According to DFT-r2SCAN, an extra Co atom in amorphous ZrSiO4 (charge 0, mean over cells' lowest sites) (remark: a learned potential made the glass; charge or spin leaves the guest in some cells) has a Bader charge of Co of 0.54 e and a net spin moment of 1 μB.
According to r²SCAN on r²SCAN+rVV10 geometries, a surface Co atom (bonded to 9 Co, and to Ga of the adsorbate; 0.2 Å above the adsorbate-free surface's top heavy atom; one of 3 alike) beside intact adsorbed GaEt3 on bare Co(0001) (coverage 1.19 per nm²) (remark: at best metastable, as a reacted form is lower) has a Bader charge of Co (ground state) of 0.06 e, a Bader charge of Co (with the core hole, counting its charge) of -0.03 e, a local spin moment of Co (ground state) of 1.79 μB, a local spin moment of Co (with the core hole) of 0.48 μB and a range of the initial-state Co 2p3/2 shifts over the like atoms (highest less lowest) of 0.09 eV.
At the r²SCAN on r²SCAN+rVV10 geometries level, a Co atom (in C5H5Co; bonded to 5 C, and to 2 O of the surface) of the adsorbed product of the step O-H* + CoCp2 → O-Co(C5H5)* + CpH on hydroxyl-covered monoclinic HfO₂(1̄11) with OH densities of 2.3 nm⁻² (terminal) and 2.3 nm⁻² (bridging) (adsorbed at an areal density of 0.76/nm²) (remark: the product may have lower forms) shows a Bader charge of Co (ground state) of 0.83 e and a local spin moment of Co (ground state) of 0.89 μB.
According to r²SCAN on r²SCAN+rVV10 geometries, a Co atom (bonded to 5 C and Co) of intact adsorbed dicobalt hexacarbonyl tert-butylacetylene on clean NiSi(010) surface (indexed in Pnma with b as the shortest axis) (adsorbed at an areal density of 0.44/nm²) (remark: the thin slab distorts; the surface is metastable, as it has a lower form; partly dissociated, with a bond stretched by over 18%; a bond of the surface opens) has a Bader charge of Co (ground state) of 0.54 e, a Bader charge of Co (with the core hole, counting its charge) of 0.39 e and an adsorbate's gain of Bader electrons with the core hole (which overstates the charge transfer) of 0.87.
According to DFT-r2SCAN, a substitutional cobalt impurity at the zirconium site in ZrC (zirconium carbide) in Fm3̄m, cubic has a Bader charge of Co of 0.78 e, a magnetic moment of Co of 0 μB, a relaxation volume of -7.4 Å³ and a shortest Co-C distance of 2.31 Å.
According to DFT-r2SCAN, an additional cobalt atom in the amorphous TeO₂ matrix (charge +2 e, most stable site in each amorphous cell, cell-averaged) (remark: a learned potential made the glass) has a Bader charge of Co of 1.35 e and a net spin moment of 3 μB.
At the r²SCAN on r²SCAN+rVV10 geometries level, a surface Co atom (bonded to 7 Si, and to Ga of the adsorbate; 0.6 Å below the adsorbate-free surface's top heavy atom) beside reacted GaCl3 (split into Cl2Ga (on Co and Si) and Cl (on Co and Si)) on adsorbate-free CoSi₂(111) cut to expose an intact Si-Co-Si sandwich layer (adsorbed at an areal density of 0.91/nm²) (remark: other products may be lower) shows a Bader charge of Co (ground state) of -1.09 e and a Bader charge of Co (with the core hole, counting its charge) of -0.80 e.
According to r²SCAN on r²SCAN+rVV10 geometries, a Co atom (in C6H5CoO; bonded to 6 C, and to 4 Cu of the surface) of the adsorbed product of the step CoCp(CO)2 → Co(C5H5)(CO)* + CO* on adsorbate-free Cu(110) (adsorbed at an areal density of 0.93/nm²) (remark: the product may have lower forms) has a Bader charge of Co (ground state) of 0.41 e, a Bader charge of Co (with the core hole, counting its charge) of 0.33 e and an adsorbate's gain of Bader electrons with the core hole (which overstates the charge transfer) of 0.95.
According to DFT-r2SCAN, an additional cobalt atom in the amorphous GeO₂ matrix (charge state q = 0, arithmetic mean over cells) (remark: a learned potential made the glass) has a Bader charge of Co (at the start of migration) of 1.38 e, a net spin moment (at the start of migration) of 3 μB, a distance from Co to its nearest atom (at the start of migration) of 1.85 Å and a strain energy of the glass (at the start of migration) of 5.54 eV.
At the DFT-r2SCAN level, an additional cobalt atom in the amorphous Hf₂Si₂O₅N₂ matrix (charge state q = +2, arithmetic mean over cells) (remark: a learned potential made the glass) shows a Bader charge of Co (at the start of migration) of 1.30 e, a net spin moment (at the start of migration) of 3 μB, a distance from Co to its nearest atom (at the start of migration) of 1.99 Å and a strain energy of the glass (at the start of migration) of 2.38 eV.
According to DFT-r2SCAN, interstitial Co in TaN in P-62m has a Bader charge of Co of -0.49 e, a magnetic moment of Co of 0 μB, a relaxation volume of 12.7 Å³, a shortest Co-N distance of 1.91 Å and a shortest Co-Ta distance of 2.12 Å.
According to r²SCAN on r²SCAN+rVV10 geometries, a Co atom (bonded to 3 C and H, and to N of the surface) of intact adsorbed CoCp(CO)2 on bare TiN(100) (coverage 0.86 per nm²) (remark: partly dissociated, with a bond stretched by over 18%) has a Bader charge of Co (ground state) of 0.36 e, a Bader charge of Co (with the core hole, counting its charge) of 0.30 e and an adsorbate's gain of Bader electrons with the core hole (which overstates the charge transfer) of 0.80.